Simulation summary

ionization equilibrium [Ni(C2H7O7P2)(H2O)5]⁺ ⇌ H⁺ + [Ni(C2H6O7P2)(H2O)4] + H2O in aqueous media, ligand, in any protonation state: 1-hydroxyethane-1,1-diphosphonate
functional: r2SCAN-D4/SMD//B3LYP-D4 with no outer waters and a literature proton hydration energy
remark: the same calculation in ωB97M-V/SMD missed its lab check; the method's mean absolute error on like measurements is 4.0 log units
pKa (25 °C): -4.7

bare Rh(111) surface, C atom (bonded to H and 2 C, and to Rh of the surface; one of 2 alike) of intact adsorbed pyrrole, 1.01 nm⁻² coverage
functional: r2SCAN+rVV10
r(C-H): 1.08 angstrom
smallest bonded C–C distance: 1.43 angstrom
d_max(C–C): 1.47 angstrom
length of the C-Rh bond to the substrate: 2.16 angstrom
height z (z = 0 at the top heavy atom of the adsorbate-free surface): 2.2 angstrom

α-cristobalite SiO2(101) with 4.9 single silanols per nm², F atom (bonded to B; F-B 1.37 Å; one of 2 alike) of intact adsorbed BF3, coverage 0.61 per nm²
functional: HSE06 ΔSCF on r2SCAN+rVV10 geometries
remark: not checked against measurements
ΔBE(F 1s) vs. F bonded to B in BF3(g): -2.52 eV

gas-phase reaction Al(CH3)3 + SiH(NH2)3 → AlH(CH3)2 + Si(CH3)(NH2)3, second reactant: a molecular model of a hydride on nitride; surface modeled: silicon nitride
functional: PBE0-D3(BJ)//ωB97X-D3(BJ)
remark: not checked against measurements; another of the model's groups binds in the highest saddle, which may lie too low
activation enthalpy at 298 K relative to the separated reactants on the singlet surface: 26.0 kJ/mol

Ti-doped tetragonal Hf0.5Zr0.5O2 (P42/nmc) with 18.8% of the cation sites substituted, zero stress, one Hf13Zr13Ti6O64 special quasirandom structure (SQS)
functional: HSE06 hybrid DFT
remark: the same calculation in r2SCAN+rVV10 missed its lab check; the tetragonal cell is distorted, and is tetragonal only on average; the cell is held, and may deform if free
⟨ε^S⟩, static relative permittivity: 30.5
smallest principal component of the clamped static dielectric tensor: 19.6
intermediate principal value of the clamped static dielectric tensor: 33.7
highest principal static k value at fixed strain: 38.3

an isolated pair of neutral Na and Ni atoms, lowest electronic state found, relative to the separate atoms
functional: scalar-relativistic r2SCAN
remark: not checked against measurements
V(r = 0.45 Å): 822.4 eV
V(r = 0.5 Å): 599.0 eV
V(r = 0.6 Å): 339.9 eV
V(r = 0.7 Å): 206.0 eV
V(r = 0.8 Å): 127.4 eV
V(r = 0.9 Å): 77.91 eV

LiF surface with (100) orientation, reaction Li* + F* + HBr(g) → LiBr* + HF(g) at a top Li atom (originally bonded to 5 F), 1.18 nm² supercell
functional: HSE06-D3(BJ)//r2SCAN+rVV10
remark: not checked against measurements
reaction energy ΔE for taking up the ligand: 0.06 eV

bare Ru(0001), Si atom (in C8H20N2Si; bonded to 2 N, and to 2 Ru of the surface) of reacted SiH2(NEt2)2 (split into C8H20N2Si (on Ru) and 2 × H (on Ru)), coverage 0.63 per nm²
functional: r2SCAN ΔSCF on r2SCAN+rVV10 geometries
remark: not checked against measurements; other products may be lower
core-level Si 2p3/2 binding-energy shift (relative to Si bonded to 2 H and 2 N in gaseous SiH2(NEt2)2, after adding the adsorbate-free surface's work function): -0.81 eV
initial-state part of the Si 2p3/2 shift (relative to Si bonded to 2 H and 2 N in gaseous SiH2(NEt2)2, after adding the adsorbate-free surface's work function): 2.06 eV
final-state (screening) part of the Si 2p3/2 shift (relative to Si bonded to 2 H and 2 N in gaseous SiH2(NEt2)2, after adding the adsorbate-free surface's work function): -2.87 eV

zb-AlN:Li,V with Li on 16.7% and V on 16.7% of cation sites, zero stress, one Al32Li8V8N48 special quasirandom structure (SQS)
functional: r2SCAN+rVV10
remark: an electronic state is unsure
effective coordination number of nitrogen: 3.7
average length of bonds to N: 1.880 angstrom

ordered Hf0.5Zr0.5O2 in Pc, #7, Cu incorporated on the Hf sublattice, polar orthorhombic phase, Hf and Zr in alternate (001) planes, charge -2, spin 1/2, about C1 symmetry, nucleus: Zr with 7 O at 2.02 to 2.37 Å, 3.62 Å from the atom with the most spin
functional: DD-PBE0 on HSE06 geometries
remark: not checked against measurements
⁹¹Zr quadrupole coupling constant CQ: 26.4 MHz

GeAsSe in Pnna, #52, B interstitial
functional: r2SCAN+rVV10 with HSE06 band edges
remark: a lower state may be missing; such peaks were too low in GaN
photoluminescence peak energy for radiative recombination of a valence-band hole with the defect in charge state -1: 1.24 eV

bare Mo(110) surface, C atom (bonded to O and Ru, and to 3 Mo of the surface; one of 3 alike) of intact adsorbed tricarbonyl(1,3-cyclohexadiene)ruthenium, 0.89 nm⁻² coverage
functional: RPBE ΔSCF on r2SCAN+rVV10 geometries
remark: not checked against measurements
core-level C 1s binding-energy shift (relative to C bonded to O and Ru in gaseous Ru(chd)(CO)3, after adding the adsorbate-free surface's work function): -3.48 eV

wurtzite GaN, complex formed by the Ga vacancy and Mn incorporated on the Ga sublattice, spin-polarized, total moment 1 μB at charge state +2 and 2 μB at charge state +1
functional: DD-r2SCAN
remark: the spin is unsure; may be a broken-symmetry spin state; from an extrapolated curve; such barriers missed their lab check, and real ones can be far lower
height of the crossing point above the initial-state minimum in the configuration coordinate diagram, electron capture at q = +2: 2.05 eV

wurtzite GaN with B on 8.33% of the cation sites, (0001) film at 0% biaxial strain, one quasi-random Ga44B4N48 cell, lowest unconstrained path found for polarization reversal in 48 formula units
functional: r2SCAN meta-GGA
remark: not checked against measurements
energy barrier for polarization reversal: 110.2 meV per formula unit

SiH2OC(CH3)(CHC(CH3)(O))(ads) → SiHOC(CH3)(CHC(CH3)(O))(ads) + H(ads) on CoSi(100) (Co/Si-terminated)
functional: rev-vdW-DF2
remark: this method missed its lab check; the top lies below the separated reactants or products
activation barrier relative to the adsorbed reactant: 0.28 eV

(41-52) twin boundary in MoP with the WC structure
functional: DFT (PBEsol)
remark: not checked against measurements
interfacial work of separation: 3.28 J/m^2